{"formula": "a single Cu adatom at a B step (with a triangular microfacet), with Ge in every second site of its edge, of Cu(111)", "xc": "transition-state theory on r2SCAN+rVV10", "remark": "this method missed its lab check on barriers; the added element's arrangement is assumed", "Γ_edge per path for hops along the step foot at 25 °C [s⁻¹]": 150000, "Γ_edge per path for hops along the step foot at 100 °C [s⁻¹]": 4.3e+06, "Γ_edge per path for hops along the step foot at 250 °C [s⁻¹]": 1.9e+08, "Γ_edge per path for hops along the step foot at 400 °C [s⁻¹]": 1.6e+09}